La₆Ge₂TeSe₃ [C2/m] | r2SCAN+rVV10 | K0 66 GPa
Cs₄CdNi₃F₁₂ [R-3m] | r2SCAN+U | K0 54 GPa